Zr$_8$In$_2$C$_3$N$_3$ (P$\bar{3}$m1), $\mathrm{V_{C}}^{0}$ (site 2 of 2), 48-atom cell, from the pure elements
functional: DFT-HSE06
remark: doubtful: it includes the strain energy of another functional's geometry
E$_f$: 2.79 eV

TiMoC (R3m), $\mathrm{V_{C}}^{0}$ (site 2 of 2), 24-atom cell, from the pure elements
functional: TM
remark: doubtful: it includes the strain energy of another functional's geometry
E$_f$: 1.94 eV

MnTi$_2$O$_4$ (I4$_1$/amd), $\mathrm{V_{Mn}}^{0}$, 28-atom cell, from the pure elements
functional: AM05
remark: doubtful: it includes the strain energy of another functional's geometry
E$_f$: -0.91 eV

Ta$_{15}$Ru (Pm$\bar{3}$m), $\mathrm{V_{Ta}}^{0}$ (site 4 of 4), 32-atom cell, Ru-rich
functional: r2SCAN+D3(BJ)
E$_f$: 3.38 eV

Hf$_2$GaN (P6$_3$/mmc), $\mathrm{V_{Hf}}^{0}$, 32-atom cell, from the pure elements
functional: DFT-r2SCAN
E$_f$: 2.74 eV

Ca$_2$Pt$_3$CuGa$_4$ (P$\bar{4}$m2), $\mathrm{Ga_{Pt}}^{0}$ (4-fold site), 30-atom cell, from the pure elements
functional: optB88-vdW
remark: doubtful: it includes the strain energy of another functional's geometry
E$_f$: 1.04 eV

MgCdS$_2$ (P$\bar{4}$m2), $\mathrm{V_{Cd}}^{0}$, 32-atom cell, from the pure elements
functional: PBEsol+D3(BJ)
remark: doubtful: it includes the strain energy of another functional's geometry
E$_f$: 4.74 eV

ZrTa$_2$Ir$_2$Ga$_2$ (R$\bar{3}$m), $\mathrm{V_{Ir}}^{0}$, 28-atom cell, from the pure elements
functional: PET-OMAD-S (machine-learned potential)
E$_f$: 3.85 eV